Simulation summary

crystal; system; functional; remark; result
thermal ALD cycle NiCl2 → purge → SiH3CH3 → purge for NiSi2 on the Si-terminated (111) surface of NiSi2; doses: 10 Pa for 2 s then 100 Pa for 10 s, with 5 s purges; a mean-field microkinetic model on rev-vdW-DF2 (worse than guessing on published processes); "this model missed its lab check; growth from the precursor alone may be false; some by-products' volatility is assumed; saturation is unsure, as dense layers rebuild the surface; self-limited growth, off the film's composition; growth may be false, as a reactant would probably just condense"; "net GPC (Ni, 200 °C) 1.2 atoms/nm²; net GPC (Si, 200 °C) 0.00 atoms/nm²"
thermal ALD of Ni2Si on Ni-terminated δ-Ni2Si(100) (axes b < a < c) from Ni(iPr-amd)2, then SiH3N(CH3)2; doses: 10 Pa for 2 s then 100 Pa for 10 s, with 5 s purges, iPr-amd: N,N'-diisopropylacetamidinate; a mean-field microkinetic model on rev-vdW-DF2 (worse than guessing on published processes); "this model missed its lab check; growth from the precursor alone may be false; the model has no sink for the precursor's carbon, so any that stays limits growth; saturation is unsure, as dense layers rebuild the surface; unlimited, CVD-like growth from an endless supply of gas, off the film's composition, with solid C favoured; the precursor alone deposits more if its residues can form a compound"; "net GPC (Ni, 400 °C) 690 atoms/nm²; net GPC (Si, 400 °C) 1400 atoms/nm²"
NiSi thermal ALD recipe (substrate: Ni/Si-terminated NiSi(111), pulse order: Ni(acac)2, Si2Cl6, H2); doses: 10 Pa for 2 s then 100 Pa for 10 s then 100 Pa for 10 s, with 5 s purges, acac: acetylacetonate; a mean-field microkinetic model on rev-vdW-DF2 (worse than guessing on published processes); "this model missed its lab check; growth from the precursor alone may be false; the model has no sink for the precursor's carbon, so any that stays limits growth; saturation is unsure, as dense layers rebuild the surface; no growth of NiSi, with solid SiO2 favoured; that may be false, as this functional puts deposition too far uphill"; "net GPC (Ni, 100 °C) 0.00 atoms/nm²; net GPC (Si, 100 °C) 0.00 atoms/nm²"